Sc8TiP6 (R-3), at 1.5 GPa | PET-OMAD-S (machine-learned potential) | C44: 58.50 GPa | ν (Hill average): 0.267 | polycrystalline longitudinal sound velocity: 6.250 km s⁻¹ | shear sound speed (polycrystalline): 3.525 km s⁻¹ | Debye temperature derived from elastic moduli: 436.8 K
InCrGaF6 (C2) | DFT (PBEsol) | net spin moment: 0.44 μ_B/atom
Sb4MnSe8 (R-3m) | MS0 | net spin moment: 0.31 μ_B/atom
LaNiCuSi2 (P4/nmm), ε_biax = +1.5% in the (001) plane | DFT (r2SCAN) | ε⊥ (normal to the (001) plane): -1.352 %
In4NAs3 (P3m1), on the lattice of In4NP3 | hybrid DFT (HSE06) | calculated Eg: 0.00 eV
C24H12Cl4N4O2S8 (P-1), at 6 GPa | HSE06+D3(BJ) | calculated Eg: 0.00 eV
Cd5CrNi2O8 (P4/mmm) | DFT (r2SCAN) | DOS within ~0.4 eV of EF: 0.131 states/eV per atom | spin polarization ratio near the Fermi energy: -29.39 % | largest on-site spin moment: 2.714 Bohr magnetons
TlGaSSe (P63mc) | rev-vdW-DF2 (remark: doubtful: the gap is so narrow that the bands may be crossed or inverted) | calculated lowest direct band-gap energy E_dir: 0.063 eV
CsRbH2 (P4/mmm), ε_biax = +2.4% in the (110) plane | GW (G₀W₀@PBE) | calculated lowest direct band-gap energy E_dir: 4.785 eV
BaGaP2O8 (C2/m) | DFT (PBEsol) | DOS within ~0.4 eV of EF: 0.687 states/eV per atom
LaIr2Zn2 (I4/mmm), +5.4% shear strain between [100] and [001] | HISS | calculated Eg: 0.00 eV
Ga6BP6Sb (R3m) | PET-OMat-S (machine-learned potential) (remark: without LO-TO splitting) | maximum zone-center phonon frequency (no LO-TO splitting): 702 cm-1
BiSbSe3 (P21/m) | hybrid DFT (HSE06) (remark: doubtful) | harmonic average of the effective mass of holes over crystal directions: 0.415 mₑ
zinc-blende MgSe, +3.38% [001]/[110] shear strain | mBEEF | harmonic average of the effective mass of holes over crystal directions: 0.657 mₑ | total energy per atom referenced to zero strain: 2.731 meV per atom | shear stress: 0.989 GPa
V6AlGa (P-4m2) | DFT (r2SCAN) | calculated Eg: 0.00 eV
ZrRuSi (P4/nmm) | LAK (remark: doubtful: it includes the strain energy of another functional's geometry) | total energy with respect to the Pnma structure: 144.6 meV per atom
Na2LaBiSe4 (P2/m) | DFT (r2SCAN) | formation energy from the elements: -1.44 eV per atom
TaSn (F-43m) | WC | atomic volume: 30.3 Å³/atom
Ba2SO (Pmma), ordering with P2/m symmetry, 50% of pairs unlike | hybrid DFT (HSE06) | atomic volume: 26.0 Å³/atom
NiH3 (R-3c) | DFT (PBEsol) | density ρ: 4.361 g/cm3 | mean nearest-neighbour distance: 1.570 angstrom | unit-cell parameter a: 4.010 angstrom | c-axis length: 10.12 angstrom | average H-site bond length (2 nearest neighbors): 1.570 angstrom
Hf2Ir2Co2InGa (P-4m2), -2% biaxial strain in the (001) plane | DFT (r2SCAN) | unit-cell parameter a: 4.482 angstrom | c-axis length: 6.038 angstrom | density ρ: 14.29 g/cm3 | mean nearest-neighbour distance: 2.673 angstrom | minimum first-shell distance around Ir: 2.687 angstrom | d_max from Ir to its first coordination shell: 3.171 angstrom
C4F6 (R-3m), at 4.5 GPa | HSE06+D3 | atomic volume: 11.0 Å³/atom
Ir3Pb7 (Im-3m) | DFT (PBEsol) | optical reflectivity at a wavelength of 589 nm: 57.23 % | refractive index n (λ = 589 nm): 4.039 | extinction coefficient κ (λ = 589 nm): 3.518 | refractive index n (λ = 193 nm): 0.896 | extinction coefficient κ (λ = 193 nm): 2.356
Ti2NbSiGe5 (C2), pressurized to 4 GPa | hybrid DFT (HSE06) | calculated Eg: 0.00 eV
In2ScPd3 (P4/mmm) | DFT (r2SCAN) | bulk modulus B0: 128 GPa
ScGa2Sb3As6 (P3m1) | r2SCAN+D3(BJ) | atomic volume: 28.5 Å³/atom
CoGaAl2 (Cmcm), -3% biaxial strain in the (010) plane, other dimensions held | DFT (r2SCAN) | mean nearest-neighbour distance: 2.404 angstrom | minimum first-shell distance around Al: 2.384 angstrom | d_max from Al to its first coordination shell: 2.384 angstrom
In2Al4P3As3 (P3m1) | DFT (r2SCAN) | electron band mass: 0.36 mₑ
Ta3NbRu4 (I4/mmm), -0.8% uniaxial strain along [110] | PET-MAD-S 1.6 (machine-learned potential) | atomic volume: 15.8 Å³/atom
Zr4NbN5 (R-3m) | PET-OMat-S (machine-learned potential) | bulk modulus B0: 248 GPa
FeNi5Al (P4/mmm) | DFT (r2SCAN) (remark: not the ground state) | DOS within ~0.4 eV of EF: 0.878 states/eV per atom | spin polarization ratio near the Fermi energy: -23.67 % | largest on-site spin moment: 3.266 Bohr magnetons
Mn4Co3Ni (Amm2) | DFT (PBEsol) | lowest ω_opt(Γ) (< 0 if imaginary): 85.51 cm-1